crystal & functional & shortest Mo(adsorbate)–Mo(surface) bond length [Å] & nearest-neighbour F_ads–Mo_surf distance [Å] & nearest-neighbour N_ads–Mo_surf distance [Å] & r(Mo–F) within the adsorbate [Å] & r(Mo–N) within the adsorbate [Å] \\
\hline
MoNF$_{2}$ adsorbed on the Mo/N-terminated (001) surface of β-Mo$_{2}$N & rev-vdW-DF2 & 2.73 & 2.14 & 2.03 & 2.03 & 1.73 \\